amorphous InGaZnO4 of low density (5.24 g/cm³), O atom (of a hydroxyl; neighbours Ga at 2.02 Å (which has 5 O), In at 2.06 Å (5 O); H at 0.981 Å; 0.98 Å from the defect) at interstitial H (charge +1; as a hydroxyl; nearest metals Ga at 2.5 Å, Ga at 2.6 Å, Zn at 2.6 Å, In at 2.7 Å and Ga at 2.9 Å) by r2SCAN meta-GGA (remark: not checked against measurements; a learned potential made the glass; without the cell's charged background, about 0.2 eV higher per unit of positive charge; with the core hole its sign may differ) -> initial-state O 1s binding-energy shift (relative to its element's mean in the defect-free film) 0.29 eV, initial-state O 1s binding-energy shift (relative to the same atom without the defect) 1.09 eV